Computed values

S vacancy near the interface of amorphous Al₂O₃ on monolayer MoS₂, 1.5 Å into the monolayer MoS2 from interface 1, at a site bonded to 3 Mo | TASK (remark: one site in one model; shallow levels aren't counted; a broken-symmetry spin state) | stable charge with the Fermi level at the VBM of monolayer MoS2: 0.00 e | stable charge with the Fermi level at the CBM of monolayer MoS2: -1 e